Simulation summary

calcite-type AlBO3 [R-3c, no. 167], Si incorporated on the B sublattice, 1 out of 8; DFT (PBE) (remark: doubtful); substitutional energy: 3.45 eV
SiGe [C2/m], (001) surface, 13.4 Å film, hydrogen-capped; r2SCAN meta-GGA (remark: doubtful: it includes the strain energy of another functional's geometry); surface formation energy with respect to the bulk and H2 molecules: 0.365 J/m^2